First-principles data

At the DFT-PBE level, Sn4TeSSe2 in P4/mmm (3 + 3 superlattice) shows a c lattice constant of 36.52 Å.